DFT results

[r2SCAN] CaY2Cu (#123): shortest Y–Cu distance = 2.99 Å, nearest-neighbour Ca–Ca distance = 3.54 Å
[r2SCAN+U] Tb2CuGe4O12 (#2): shortest Ge–O distance = 1.73 Å, shortest Cu–O distance = 1.96 Å, shortest Tb–O distance = 2.26 Å
[r2SCAN] Ba3Sn4Bi (#140): nearest-neighbour Sn–Sn distance = 2.99 Å, shortest Ba–Bi distance = 3.37 Å
[r2SCAN+rVV10] LaMg3Sb3 (#148): shortest Mg–Sb distance = 2.84 Å, shortest La–Sb distance = 3.26 Å
[r2SCAN] Ca6Zn5Sn (#71): shortest Ca–Zn distance = 3.15 Å, shortest Ca–Sn distance = 3.23 Å
[r2SCAN] LaAgTa2O7 (I-4m2): shortest Ta–O distance = 1.79 Å, shortest Ag–O distance = 2.35 Å, shortest La–O distance = 2.67 Å
[r2SCAN] MgRh3Sn2 (#65): shortest Rh–Sn distance = 2.70 Å, shortest Mg–Rh distance = 2.76 Å
[r2SCAN+rVV10] C18H8Cl2CuI2N2O2 (P21/c): shortest H–C distance = 1.08 Å, shortest C–O distance = 1.30 Å, shortest N–C distance = 1.32 Å, nearest-neighbour C–C distance = 1.37 Å, shortest C–Cl distance = 1.74 Å, shortest Cu–O distance = 1.92 Å
[r2SCAN] NaHgIn (#187): shortest Hg–In distance = 2.90 Å, shortest Na–Hg distance = 3.36 Å
[r2SCAN] KCe2CuS4 (#63): shortest Cu–S distance = 2.33 Å, shortest Ce–S distance = 2.78 Å, shortest K–S distance = 3.24 Å
[r2SCAN+rVV10] C16H18Cl2N2OZn (#2): shortest H–C distance = 1.08 Å, shortest N–C distance = 1.28 Å, shortest C–O distance = 1.33 Å, nearest-neighbour C–C distance = 1.38 Å, shortest N–Zn distance = 2.05 Å, shortest Zn–Cl distance = 2.19 Å
[r2SCAN+rVV10] K3Y3PuS8 (R-3m): shortest Pu–S distance = 2.70 Å, shortest Y–S distance = 2.75 Å, shortest K–S distance = 3.18 Å
[r2SCAN+U] K3MoF8 (C2/c): shortest Mo–F distance = 1.99 Å, shortest K–F distance = 2.59 Å
[r2SCAN] Sc2PSe (#166): shortest Sc–P distance = 2.61 Å, shortest Sc–Se distance = 2.79 Å
[r2SCAN] TiPt5Zn4 (P4/mmm): shortest Pt–Zn distance = 2.64 Å, shortest Ti–Pt distance = 2.74 Å
[r2SCAN] cubic Laves phase LuFe2: nearest-neighbour Fe–Fe distance = 2.55 Å, shortest Lu–Fe distance = 2.99 Å
[r2SCAN+rVV10] CuAuSn2Se4 (#42): shortest Cu–Se distance = 2.41 Å, shortest Au–Se distance = 2.43 Å, shortest Sn–Se distance = 2.73 Å
[r2SCAN+rVV10] C8H20F4O4Te (P21): shortest C–H distance = 1.09 Å, shortest C–O distance = 1.42 Å, shortest Te–F distance = 1.89 Å
[r2SCAN] Y2BiNpO8 (Cmmm): shortest Np–O distance = 2.03 Å, shortest Bi–O distance = 2.14 Å, shortest Y–O distance = 2.22 Å
[r2SCAN+rVV10] Tl2Ac2Ti3O10 (#139): shortest Ti–O distance = 1.74 Å, shortest Ac–O distance = 2.61 Å, shortest Tl–O distance = 2.80 Å
[r2SCAN] MgAu3Sn (#59): shortest Mg–Au distance = 2.71 Å, nearest-neighbour Au–Au distance = 2.74 Å, shortest Au–Sn distance = 2.85 Å
[r2SCAN+rVV10] C16H8Br6IS12 (#2): shortest C–H distance = 1.09 Å, nearest-neighbour C–C distance = 1.35 Å, shortest C–S distance = 1.73 Å, shortest C–Br distance = 1.86 Å, shortest I–Br distance = 2.72 Å
[r2SCAN] SrMnRhGe2 (#119): shortest Mn–Ge distance = 2.50 Å, shortest Rh–Ge distance = 2.50 Å, shortest Sr–Ge distance = 3.26 Å
[r2SCAN+rVV10] C9H12N6O5 (#2): shortest H–N distance = 1.01 Å, shortest H–O distance = 1.03 Å, shortest C–H distance = 1.09 Å, shortest C–O distance = 1.22 Å, shortest O–N distance = 1.26 Å, shortest C–N distance = 1.32 Å